DFT results

triclinic Mg8O2AsS5 (space group P1), two dopants in close proximity by HSE06 => shortest As···As pair distance d_min 2.580 angstrom
Gd6AsO8 (space group Cm), close pair by PBEsol => shortest As···As pair distance d_min 2.418 angstrom
In15Ga9Te12As2Se10 (space group Cm), close pair by r2SCAN+D3(BJ) (remark: doubtful: the cells may differ in a second way, such as a distortion that only some of them made, so their differences needn't come from the stated change) => shortest As···As pair distance d_min 2.631 angstrom
monoclinic Mg4Cd4S2AsTe5 (space group P2), pair in the middle configuration by r²SCAN => shortest As···As pair distance d_min 6.332 angstrom
trigonal Nb3Mo9S6As2Se16 (space group P321), pair in the middle configuration by r2SCAN+D3(BJ) => shortest As···As pair distance d_min 4.721 angstrom
Pt9Ge5As (space group Pm), close pair by r²SCAN => shortest As···As pair distance d_min 3.543 angstrom